First-principles data

crystal; symmetry; method; remark; bulk modulus [GPa]
tetragonal Mg2MnZnO4; P4mm, no. 99; SevenNet-l3i5 (machine-learned potential); not the ground state; 134
tetragonal IrCuAl2; P4/mmm, no. 123; PET-OMat-S (machine-learned potential); -; 159